{"compound": "CuSe2", "space_group": "Pnnm", "system": "S substituting for Se, 12.5% S", "method": "DFT (PBEsol)", "density of states N(E) averaged over approximately EF ± 0.4 eV [states/eV per atom]": 0.495}
{"compound": "SbVS4", "space_group": "P-6m2", "system": "Hf substituting for V, 1 in 4", "method": "PBE+D3(BJ)", "density of states N(E) averaged over approximately EF ± 0.4 eV [states/eV per atom]": 0.454, "spin polarization near EF [%]": 5.74, "net magnetic moment of the simulation cell (spin only) [μ_B]": 3.452, "largest atomic spin magnetic moment [μ_B]": 1.024}
{"compound": "V3TaNb2C6", "space_group": "P-6", "method": "revTPSS", "density of states N(E) averaged over approximately EF ± 0.4 eV [states/eV per atom]": 0.501}
{"compound": "MoOSe", "space_group": "P213", "system": "point defect In_Mo, dopant: In, 25%", "method": "DFT (PBEsol)", "density of states N(E) averaged over approximately EF ± 0.4 eV [states/eV per atom]": 0.640}
{"compound": "Cu", "space_group": "Fm-3m", "method": "DFT (PBE)", "density of states N(E) averaged over approximately EF ± 0.4 eV [states/eV per atom]": 0.323, "direction-averaged ωp [eV]": 8.915, "bulk resistivity × MFP, directional mean [10⁻¹⁶ Ω m²]": 6.783, "lab value": "plasma energy = 9 eV (approximate, Drude plasma energy)"}
{"compound": "Ta6HgSn", "space_group": "Pm-3", "method": "RPBE", "remark": "doubtful", "density of states N(E) averaged over approximately EF ± 0.4 eV [states/eV per atom]": 1.187}
{"compound": "Ti3CN2", "space_group": "P-3m1", "system": "point defect B_N, dopant: B, 25%", "method": "WC", "density of states N(E) averaged over approximately EF ± 0.4 eV [states/eV per atom]": 0.348}
{"compound": "ZrTiSi4", "space_group": "Amm2", "system": "point defect Va_Si^{×} (site 3 of 4), 54-atom supercell", "method": "DFT (PBEsol)", "density of states N(E) averaged over approximately EF ± 0.4 eV [states/eV per atom]": 0.271}
{"compound": "YRe2GeC", "space_group": "Cmcm", "method": "DFT (PBEsol)", "density of states N(E) averaged over approximately EF ± 0.4 eV [states/eV per atom]": 0.531}
{"compound": "NbWS2Se2", "space_group": "P3m1", "system": "Cl substituting for S (next to 3 Nb), 1 in 8", "method": "GFN1-xTB (tight binding)", "density of states N(E) averaged over approximately EF ± 0.4 eV [states/eV per atom]": 0.419}
{"compound": "Ru2Pt", "space_group": "R32", "method": "MS2", "density of states N(E) averaged over approximately EF ± 0.4 eV [states/eV per atom]": 1.118}
{"compound": "Ni2B", "space_group": "I4/mcm", "method": "DFT-LDA", "density of states N(E) averaged over approximately EF ± 0.4 eV [states/eV per atom]": 0.617}